DFT results

When a lead substitutional on vanadium in A15 V3Ir [Pm-3n] (1 of 24 replaced) is calculated with N12 (remark: doubtful: it includes the strain energy of another functional's geometry), the substitution energy is 2.53 eV.
We ran r²SCAN+D3(BJ) on a lanthanum substitutional on tungsten in 2H-tungsten disulfide [P6_3/mmc] (1 of 8 replaced) and found that its substitution energy is 2.88 eV.
We ran r²SCAN+D3(BJ)-ATM+SOC on Hg substituting for In in MgIn2Ga2 [P4/mbm] (1 in 12) and found that its substitution energy is 0.06 eV.
When a manganese substitutional on nickel (6-fold site) in BaCaNi4Ge2 [P-6m2] (1 of 16 replaced) is calculated with PET-OMat-S (machine-learned potential), the substitution energy is 0.73 eV.
When an arsenic substitutional on tellurium (next to 1 Hg and 3 Zn) in HgZnSTe [P2] (1 of 6 replaced) is calculated with MACE-MPA-0+D3(BJ) (machine-learned potential), the substitution energy is 0.80 eV.
We ran SevenNet-0 (machine-learned potential) on a gallium substitutional on magnesium in MgMoN2 [P6_3/mmc] (1 of 8 replaced) and found that its substitution energy is 2.27 eV.
When Pb substituting for Pt in NbPt2 [Immm] (1 in 18) is calculated with HSE, the substitution energy is 2.08 eV.
We ran SevenNet-0+D3(BJ) (machine-learned potential) on Zn substituting for Ge (6-fold site) in titanite-type CaGe2O5 [C2/c] (1 in 8) and found that its substitution energy is 4.32 eV.